Simulation summary

Task: estimate the r²SCAN+rVV10 result for the NiVTe2(01-12) surface [#164].
Answer: workfunction 4.85 eV

Task: estimate the r2SCAN result for the (210) surface of Sc5Se4 [I4/m].
Answer: workfunction 2.96 eV